the reaction MoO2I2* + Si* → MoO2I* + SiI* on Mo(111) was studied in rev-vdW-DF2 (remark: this method missed its lab check; a bond is so stretched that an adsorbate may be little more than its pieces; no saddle, and the path may rise further; a reactant or product has no intact minimum), where its energy of the proposed path's top above the separately adsorbed reactants equals 1.27 eV.
the reaction ScCp2Cl* + Si* → ScCp2* + SiCl* on Sc/Si-terminated ScSi(010) (axes c < a < b) was studied in optB88-vdW//rev-vdW-DF2 (remark: the same calculation in rev-vdW-DF2 missed its lab check; no saddle, and the path may rise further), where its energy of the proposed path's top above the separately adsorbed reactants equals 2.55 eV.
Within RPBE//rev-vdW-DF2, acac_ad + HCOOH_ad → Hacac_ad + HCOO_ad on the (111) surface of Cu (Hacac: acetylacetone (enol), acac: acetylacetonate) (remark: no saddle, as the path falls straight to the products) is found to have an energy of the proposed path's top above the separately adsorbed reactants of 0.68 eV.